Computed values

When the point defect Ta_Si in 3C-silicon carbide is calculated with r2SCAN with HSE06 band edges + a hydrogenic model with r2SCAN's band mass (remark: spin-orbit coupling matters here, and is left out; less sure for a partly filled d or f shell), the (0/1+) CTL above the VBM is 2.19 eV and the (0/1+) CTL below the CBM is 0.04 eV.
When an ordered monolayer of the thiol C2H6S (R-SH → RS* + ½ H2, R = ethyl) on bare Ni(111) (4.81 molecules per nm², 1 per cell) is calculated with rev-vdW-DF2 (remark: not checked against measurements; uncertain by about 0.2 μB), the ΔM_spin of the FM slab upon adsorption is -0.4 μB per molecule.
When hydrogen interstitial defect in amorphous In-Ga-Zn oxide of metal composition In:Ga:Zn = 10:1:1 (charge +1, as a hydroxyl whose O is bonded to In at 2.15 Å, In at 2.16 Å, In at 2.33 Å, with the next O 2.6 Å from H) is calculated with r²SCAN (remark: a learned potential made the glass; this method's wavenumbers just missed their lab check), the O-H stretching vibration wavenumber without anharmonic correction is 3703 cm^-1, the O–H distance is 0.968 Å and the net Bader charge of H is 0.60 e.
When interstitial O in wurtzite InN (P63mc) is calculated with r²SCAN, the Bader charge of the O atom in charge state +2 is -0.67 e and the Bader charge of the O atom in charge state +1 is -0.82 e.
When an O atom (bonded to 2 In and 2 Zn; 3.15 Å from the defect) at interstitial H (charge -1; as a hydroxyl; nearest metals Zn at 2.1 Å, In at 2.4 Å, Zn at 2.5 Å, Zn at 2.6 Å and Zn at 2.9 Å) in amorphous In-Ga-Zn oxide (In:Ga:Zn = 5:1:6) is calculated with HSE06 on r2SCAN geometries (remark: such values missed their lab check; a learned potential made the glass; the structure isn't a minimum in HSE06; it may ionize in a larger cell; metals trap two of the electrons, and in HSE06 such forms are almost never as stable as charge +1; includes a lasting rearrangement of the glass), the nuclear quadrupole coupling constant C_Q of ¹⁷O is -2.63 MHz.
When an isolated neutral La–W atom pair (lowest electronic state found, relative to the separate atoms) is calculated with scalar-relativistic CCSD(T) (remark: not checked against measurements; lacks spin-orbit coupling, which matters here), the energy relative to the separated atoms at R = 1.1 Å is 196.1 eV, the energy relative to the separated atoms at R = 1.2 Å is 124.6 eV, the energy relative to the separated atoms at R = 1.3 Å is 78.99 eV, the energy relative to the separated atoms at R = 1.4 Å is 49.14 eV, the energy relative to the separated atoms at R = 1.5 Å is 29.65 eV and the energy relative to the separated atoms at R = 1.6 Å is 17.03 eV.
We ran ωB97M-V//ωB97X-D3(BJ) on the gas-phase dissociation ZrCl3(SMe)⁻ → ZrCl2(SMe)⁻ (rearranged) + Cl (remark: not checked against measurements; a ground state's spin is unsure) and found that its 0 K dissociation energy is 5.23 eV.
We ran r2SCAN+rVV10//rev-vdW-DF2 on an overlayer of CN on Si-terminated TaSi₂(101̄2) (1.53 nm² cell) (remark: not checked against measurements) and found that its mean energy of formation per adspecies at a surface density of 0.7 nm⁻², relative to CH₄(g), NH₃(g) and H₂(g) is 2.26 eV, its mean energy of formation per adspecies at a surface density of 2.6 nm⁻², relative to CH₄(g), NH₃(g) and H₂(g) is 2.20 eV, its mean energy of formation per adspecies at a surface density of 3.9 nm⁻², relative to CH₄(g), NH₃(g) and H₂(g) is 2.25 eV and its mean energy of formation per adspecies at a surface density of 6.5 nm⁻², relative to CH₄(g), NH₃(g) and H₂(g) is 2.54 eV.
When a C atom (in C2H4; bonded to 2 H and C, and to O of the surface) of reacted C2H4 (inserted into a surface Si-O bond) on OH-terminated amorphous SiO₂ (4.1 OH nm⁻²) (coverage 0.69 per nm²) is calculated with PBEsol ΔSCF on r2SCAN+rVV10 geometries (remark: its lab check passed, but had no case like this; one small patch, and a learned potential made the glass; the surface is metastable, as it has a lower form; other products may be lower), the C 1s core-level binding energy (CLBE, from the surface's pre-adsorption vacuum level, aligned to one measured peak) is 292.40 eV.
When the gas-phase reaction ZrCl(NMe2)3 → Zr(NMe2)3 + Cl is calculated with PBE0-D3(BJ) (remark: not checked against measurements), the bond dissociation enthalpy at 298 K is 520.0 kJ mol⁻¹ and the reaction entropy ΔSr (298 K, 1 bar) is 135 J/(mol K).
We ran RPBE on atomic Cl/NiAl(110), clean surface (coverage 1.08 per nm²) (remark: the same calculation in r2SCAN+rVV10 missed its lab check) and found that its energy of adsorption, negative when adsorption is favorable is -2.88 eV and its binding energy relative to ½ Cl₂ (negative = more stable than ½ Cl₂) is -1.58 eV.
When an In atom (bonded to 6 O; 2.62 Å from the defect) at an O vacancy holding two H (charge +2; as one H on metal and a hydroxyl; the missing O was bonded to 4 In; nearest metals In at 2.0 Å, In at 2.3 Å, In at 2.4 Å, In at 3.0 Å and In at 3.7 Å) in amorphous In2O3 is calculated with HSE06 on r2SCAN geometries (remark: such values missed their lab check, which had only other elements; a learned potential made the glass), the C_Q(¹¹⁵In) is -199 MHz.
We ran r2SCAN+rVV10 on the reaction Si-H* + MoO2Cl2 → Si-MoO2Cl* + HCl (with one of its O inserted into a bond of the surface) on Si(100)-(2×1), with one H on each dimer atom (1.18 nm² cell) (remark: this method missed its lab check on barriers; a lower, reacted state exists; a spin crossing wasn't calculated; a structure isn't fully relaxed; other bonds change too; the saddle may be that of another motion) and found that its ΔE‡ (from the adsorbed state) is 1.09 eV.
When Hf(OEt)4 adsorbed on hydroxylated monoclinic ZrO2(-111), with 4.5 bridging OH per nm² (coverage 0.56 per nm², intact) is calculated with HSE06-D3//r2SCAN+rVV10 (remark: not checked against measurements; counts from the monomer, though the vapour can be largely dimers; a bond of the surface opens), the energy of adsorption, negative when adsorption is favorable is -4.42 eV.
When an ordered monolayer of the aminosilane C16H37NSi (O-H* + R-SiMe2(NMe2) → O-SiMe2R* + HNMe2, R = dodecyl) on β-Si3N4(0001) with 6.0 OH and 6.0 NH per nm² (2 molecules per nm², 1 per cell) is calculated with rev-vdW-DF2 (remark: not checked against measurements), the ΔE_rxn per molecule (vs uncoated surface + gas, negative if favourable) is -1.62 eV and the area-normalised energy of reaction between the uncoated substrate and the vapour (negative when exothermic) is -3.2 eV/nm².
When the reaction MoCl5 → MoCl4* + Cl* at a full inhibitor layer of CF3COOH (bound by CF3COOH → C2OF3* + O* + ½ H2; 3.9 per nm²) on clean (110) facet of Mo (1.54 nm² cell, gas at 10 Pa) is calculated with transition-state theory on optB88-vdW//r2SCAN+rVV10 (remark: not checked against measurements; a product has no bond to the surface, and might desorb; from a constrained structure, not a true saddle; the inhibitors move aside, over an unknown barrier; with estimated vibrations), the log kb (base 10, backward reaction, s⁻¹) at 400 °C is 5.5.
We ran LDA on rutile-type TiO₂ with 1 Te substituted for Ti per 8 formula units (stress-free, space group C2/m, the ideal rutile cell's axes a ≤ b) (remark: not checked against measurements) and found that its unit-cell edge length a is 4.598 Å, its b is 4.598 Å, its c-axis lattice constant is 2.977 Å, its volume per f.u. is 31.46 Å3 and its max(abs(α − 90°), abs(β − 90°), abs(γ − 90°)) is 0.4 degrees.
When the reaction Si-C + NH3 → Si-NH2 + H-C of one molecule with one Si-C bond in silicon oxycarbide (amorphous, 9 at% C, 0 at% H, model formula Si₄₂C₁₀O₆₄) (at one 1.89 Å bond picked as typical, with the attacked Si bonded to 3 O and 1 C, and the leaving C to 4 Si at angles of 107°, 114° and 117° to the bond) is calculated with r2SCAN+rVV10 (remark: not checked against measurements; the glass is a bond-switching model; other bonds change too), the energy of the pre-reaction complex relative to the gas-phase molecule and the bare glass is -0.02 eV.
We ran r2SCAN+rVV10 on tetragonal (P42/nmc) HfO2 with Al on 3.12% of the cation sites and Nb on 3.12% of the cation sites (stress-free, one quasi-random Hf30AlNbO64 cell) (remark: the tetragonal cell is distorted, and is tetragonal only on average) and found that its mass density ρ is 10.200 g/cm3.
We ran RPBE on a regular Si-O bond near the interface of SiO2 on the polar faces of GaN (1.3 Å into the amorphous SiO2 from interface 1, the Ga face, (0001), of GaN against SiO2, total charge 0, reaction: Si-O + H2O → Si-OH + H-O) (remark: one path at one site in one model; an end point may not be fully relaxed; the products have a lower arrangement; not checked against measurements) and found that its energy difference between final and initial states, E_f − Ei is 0.23 eV.
We ran ωB97M(2)//PBE0-D3(BJ) on the gas-phase reaction PH → P + H and found that its bond dissociation enthalpy at 298 K is 293.3 kJ mol⁻¹.
When an isolated neutral V–Tl atom pair (lowest electronic state found, classical scattering by the repulsive part of the potential, by centre-of-mass energy) is calculated with scalar-relativistic CCSD(T) (remark: not checked against measurements), the momentum-transfer cross section at 100 eV is 4.83 Å².
When the Al adatom on Al-terminated θ-CuAl2(211) (ideal cut, lowest-energy termination) is calculated with r²SCAN (remark: not checked against measurements; this ideal face wouldn't be stable in equilibrium), the Vineyard frequency prefactor, hop along [1̄11] is 58 THz and the magnitude of the imaginary frequency at the saddle point, along [1̄11] is 1.8 THz.
We ran r2SCAN+rVV10 on wurtzite AlN with Er on 33.3% of the cation sites (stress-free, one quasi-random Al32Er16N48 cell) and found that its cell volume per cation is 24.78 Å3, its c-to-a ratio is 1.546 and its mean internal coordinate u is 0.3922.